DFT results

Ag2CdGeSe2S2 (space group P1) by DFT-PBEsol -> lowest Γ-point phonon frequency excluding acoustic modes (imaginary reported as negative) 23.11 cm⁻¹
Ba$_4$PoTe$_3$ (space group Pm-3m) by r2SCAN+D3(BJ) -> lowest Γ-point phonon frequency excluding acoustic modes (imaginary reported as negative) 37.90 cm⁻¹, mean clamped-ion dielectric constant 5.539, orientationally averaged refractive index in the long-wavelength limit 2.353, n$_e$ − n$_o$ 0.000
Ti$_2$Rh$_2$AsP (space group P-4m2) by HSEsol -> lowest Γ-point phonon frequency excluding acoustic modes (imaginary reported as negative) 154.5 cm⁻¹
CdGa$_2$S$_3$Se (space group P1) by DFT (r2SCAN) -> lowest Γ-point phonon frequency excluding acoustic modes (imaginary reported as negative) 73.91 cm⁻¹, mean clamped-ion dielectric constant 5.646, orientationally averaged refractive index in the long-wavelength limit 2.376